First-principles data

Within r2SCAN+U, CoCO3 (space group Cmcm) is found to have a bulk-to-shear modulus ratio of 2.73, a longitudinal elastic wave velocity (v_l) of 6.63 km/s, a S-wave velocity V_S of 3.29 km/s, a mean acoustic wave velocity of 3.69 km/s, a Debye characteristic temperature of 514 K and a minimum lattice thermal conductivity of 1.6 W/(m·K). kappa-phase AsHf9Mo4 was studied in DFT-r2SCAN (remark: metallic, and in good metals electrons carry most of the heat), where its bulk-to-shear modulus ratio equals 2.28, its longitudinal elastic wave velocity (v_l) equals 4.33 km/s, its S-wave velocity V_S equals 2.28 km/s, its mean acoustic wave velocity equals 2.55 km/s, its Debye characteristic temperature equals 279 K and its minimum lattice thermal conductivity equals 0.67 W/(m·K). Within DFT-r2SCAN, B6Ta2TiV2 (space group Cmmm, orthorhombic) (remark: metallic, and in good metals electrons carry most of the heat) is found to have a bulk-to-shear modulus ratio of 1.20, a longitudinal elastic wave velocity (v_l) of 8.18 km/s, a S-wave velocity V_S of 5.14 km/s, a mean acoustic wave velocity of 5.66 km/s, a Debye characteristic temperature of 790 K and a minimum lattice thermal conductivity of 2.3 W/(m·K). Within r2SCAN+U, Ca2Co3O8 (space group P-1) is found to have a bulk-to-shear modulus ratio of 2.44, a longitudinal elastic wave velocity (v_l) of 7.18 km/s, a S-wave velocity V_S of 3.70 km/s, a mean acoustic wave velocity of 4.14 km/s, a Debye characteristic temperature of 553 K and a minimum lattice thermal conductivity of 1.6 W/(m·K). Within r2SCAN+rVV10, RbBaUS4 (space group I4mm) is found to have a bulk-to-shear modulus ratio of 2.44, a longitudinal elastic wave velocity (v_l) of 3.98 km/s, a S-wave velocity V_S of 2.05 km/s, a mean acoustic wave velocity of 2.30 km/s, a Debye characteristic temperature of 219 K and a minimum lattice thermal conductivity of 0.46 W/(m·K). orthorhombic calcium silicon nitride was studied in DFT-r2SCAN, where its bulk-to-shear modulus ratio equals 1.61, its longitudinal elastic wave velocity (v_l) equals 8.99 km/s, its S-wave velocity V_S equals 5.24 km/s, its mean acoustic wave velocity equals 5.81 km/s, its Debye characteristic temperature equals 755 K and its minimum lattice thermal conductivity equals 2.1 W/(m·K). Sr8Zn2Ga (space group C2/m) was studied in DFT-r2SCAN (remark: metallic, and in good metals electrons carry most of the heat), where its bulk-to-shear modulus ratio equals 1.89, its longitudinal elastic wave velocity (v_l) equals 2.95 km/s, its S-wave velocity V_S equals 1.64 km/s, its mean acoustic wave velocity equals 1.83 km/s, its Debye characteristic temperature equals 160 K and its minimum lattice thermal conductivity equals 0.30 W/(m·K). Ba2O8P2Pd (space group C2/m, monoclinic) was studied in DFT-r2SCAN, where its bulk-to-shear modulus ratio equals 2.64, its longitudinal elastic wave velocity (v_l) equals 4.74 km/s, its S-wave velocity V_S equals 2.38 km/s, its mean acoustic wave velocity equals 2.67 km/s, its Debye characteristic temperature equals 313 K and its minimum lattice thermal conductivity equals 0.82 W/(m·K).